{"compound": "ordered Hf₀.₅Zr₀.₅O₂", "space_group": "I4₁/a", "method": "HSE06@PBE", "calculated band gap [eV]": 6.3}
{"compound": "Y₂AlN₃", "space_group": "I4/mmm", "method": "PBE0@PBE", "calculated band gap [eV]": 2.2}